SnPdLu in P-62m, after r2SCAN structural relaxation | PBEsol + Boltzmann transport with a constant mean free path (remark: not checked against measurements) | transverse orbital magnetoresistance Δρ/ρ (averaged over three axes, with field times mean free path at 100 T nm) 1.2 % | transverse orbital magnetoresistance Δρ/ρ (averaged over three axes, with field times mean free path at 1000 T nm) 34 % | longitudinal orbital magnetoresistance Δρ/ρ (averaged over three axes, with field times mean free path at 100 T nm) 0.57 % | longitudinal orbital magnetoresistance Δρ/ρ (averaged over three axes, with field times mean free path at 1000 T nm) 14 %
Au2CaSi2 in I4/mmm, after r2SCAN structural relaxation | r2SCAN + spin-orbit coupling + Boltzmann transport with a constant mean free path (remark: not checked against measurements) | transverse orbital magnetoresistance Δρ/ρ (averaged over three axes, with field times mean free path at 100 T nm) 0.40 % | transverse orbital magnetoresistance Δρ/ρ (averaged over three axes, with field times mean free path at 1000 T nm) 18 % | longitudinal orbital magnetoresistance Δρ/ρ (averaged over three axes, with field times mean free path at 100 T nm) 0.19 % | longitudinal orbital magnetoresistance Δρ/ρ (averaged over three axes, with field times mean free path at 1000 T nm) 10 %